Simulation summary

Li2Mg4CoAu(11-20) [No. 166], t_film = 11.3 Å by WC (remark: doubtful: it includes the strain energy of another functional's geometry) -> surface energy 1.1 J/m²
α-Co2Si(001), t_film = 7.0 Å by GGA-PBEsol -> surface energy 2.6 J/m²
ordered Cd0.5Zn0.5O(11-20) [No. 156], t_film = 3.4 Å by GGA-PBE -> surface energy 0.6 J/m²
face-centered cubic Pd(001), t_film = 17.7 Å by GGA-PBE -> surface energy 1.6 J/m² [experiment: Pd (fcc, Fm-3m): mean surface energy = 2.1 J/m²]